Formula & Space group & Case & Functional & Surface formation energy [J/m2] \\
\hline
HfVGe & I4/mmm & (114) surface & r²SCAN & 2.2 \\